Crystal & Space group & Theory & Result \\
\hline
Au1 Pt5 & P4/mmm, no. 123 & r2SCAN & shortest Pt–Pt distance 2.78 angstrom; shortest Au–Au distance 2.80 angstrom \\
Mn2 N6 Y3 & I4/mmm, no. 139 & r2SCAN & first-neighbor distance r(Mn–N) 1.78 angstrom; first-neighbor distance r(Y–N) 2.31 angstrom \\
Ir2 Ni1 Ta1 & P4/mmm, no. 123 & r2SCAN & first-neighbor distance r(Ni–Ir) 2.69 angstrom; first-neighbor distance r(Ta–Ir) 2.69 angstrom \\
Ca1 Nb2 Ru3 & P4/mmm, no. 123 & r2SCAN & first-neighbor distance r(Nb–Ru) 2.62 angstrom; first-neighbor distance r(Ca–Ru) 3.09 angstrom \\
La2Pd2Au3 & C2/m & r2SCAN & first-neighbor distance r(Pd–Au) 2.80 angstrom; first-neighbor distance r(La–Pd) 2.98 angstrom \\
Al4 Pd5 Ti1 & P4/mmm, no. 123 & r2SCAN & first-neighbor distance r(Pd–Al) 2.59 angstrom; first-neighbor distance r(Ti–Pd) 2.82 angstrom \\
C$_{8}$H$_{8}$CuN$_{4}$NaO$_{2}$Se$_{4}$ & P2$_{1}$/c, no. 14 & r²SCAN+rVV10 & first-neighbor distance r(O–H) 0.98 angstrom; first-neighbor distance r(C–H) 1.08 angstrom; first-neighbor distance r(C–N) 1.33 angstrom; first-neighbor distance r(C–Se) 1.88 angstrom; first-neighbor distance r(Cu–Se) 2.30 angstrom; first-neighbor distance r(Na–O) 2.39 angstrom \\
Cd2 Cu2 Sb4 Sr3 & P-3m1, no. 164 & r²SCAN+rVV10 & first-neighbor distance r(Cu–Sb) 2.65 angstrom; first-neighbor distance r(Cd–Sb) 2.83 angstrom; first-neighbor distance r(Sr–Sb) 3.32 angstrom \\
In3 Pd2 Sc1 & Pmc2$_{1}$, no. 26 & r2SCAN & first-neighbor distance r(Pd–In) 2.68 angstrom; first-neighbor distance r(Sc–Pd) 2.80 angstrom \\
Al7 Ga1 La2 & P-4m2, no. 115 & r2SCAN & shortest Al–Al distance 2.56 angstrom; first-neighbor distance r(Ga–Al) 2.62 angstrom; first-neighbor distance r(La–Al) 3.36 angstrom \\
Br1 Eu1 P1 Sr1 & R3m, no. 160 & r²SCAN+rVV10 & first-neighbor distance r(Eu–P) 2.92 angstrom; first-neighbor distance r(Sr–P) 2.99 angstrom; first-neighbor distance r(Eu–Br) 3.26 angstrom \\
Sb1 Ti1 Zr1 & P4/nmm, no. 129 & r2SCAN & shortest Ti–Ti distance 2.80 angstrom; first-neighbor distance r(Ti–Sb) 2.83 angstrom; first-neighbor distance r(Zr–Sb) 2.93 angstrom \\
F5 Rb1 Te1 & Pnma, no. 62 & r2SCAN & first-neighbor distance r(Te–F) 1.90 angstrom; first-neighbor distance r(Rb–F) 2.88 angstrom \\
CuCoO3 & R-3 & r²SCAN+U & first-neighbor distance r(Co–O) 1.89 angstrom; first-neighbor distance r(Cu–O) 1.94 angstrom \\
ScFeNi2C & P4/mmm & r2SCAN & first-neighbor distance r(Fe–C) 1.92 angstrom; first-neighbor distance r(Ni–C) 1.93 angstrom; first-neighbor distance r(Sc–Ni) 2.72 angstrom \\
Al1 C2 In1 Mn4 & P-6m2, no. 187 & r2SCAN & first-neighbor distance r(Mn–C) 1.98 angstrom; first-neighbor distance r(Mn–Al) 2.69 angstrom; first-neighbor distance r(Mn–In) 2.86 angstrom \\